When Al8Ge [I4/mmm] is calculated with LDA (remark: doubtful), the density of states N(E) averaged over approximately E_F ± 0.4 eV is 0.442 states/eV per atom.
When Ir substituting for Pt in Ti3Pt [Pm-3n] (25% Ir) is calculated with PBEsol+DMFT, the long-time d-shell moment in the paramagnet (maximum over sites) is 0.198 Bohr magnetons and the maximum equal-time d-shell moment is 1.639 Bohr magnetons.
When a neutral Cd vacancy (VCd) (site 3 of 4) in MgCd4S3Se2 [P1] (cell size N_atoms = 30) is calculated with r2SCAN+D3(BJ), the net spin magnetic moment per cell is 1.983 Bohr magnetons and the maximum site-projected spin moment is 0.418 Bohr magnetons.
We ran HSE06 on U2Ni2In [P4/mbm] and found that its density of states N(E) averaged over approximately E_F ± 0.2 eV is 0.535 states/eV per atom, its spin polarization near E_F is 26.09 % and its maximum site-projected spin moment is 1.927 Bohr magnetons.